{"formula": "O-deficient site (V_O) with added N close to the a-ZrO2/a-Al2O3 interface", "case": "distance from interface 1 into the amorphous Al2O3: 0.1 Å", "xc": "TASK", "remark": "one site in one model; a metastable level in HSE06; the glass itself may hold the carrier; the same calculation in HSE06 missed its lab check", "transition level above valence band of amorphous ZrO2 (+3/+2) [eV]": 0.55}